First-principles data

DFT-r2SCAN run on NiPdAuSn in F-43m finished: mean Bader charge (Ni) = 0.05 e, mean Bader charge (Pd) = -0.31 e, mean Bader charge (Au) = -0.43 e, mean Bader charge (Sn) = 0.69 e
r²SCAN+rVV10 run on MgI₂·2H₂O in C2/m finished: hole mass (at 10° from c) = 0.65 m_e, hole mass (at 10° from the normal to the bc plane) = 1.3 m_e, hole mass (along b) = 24 m_e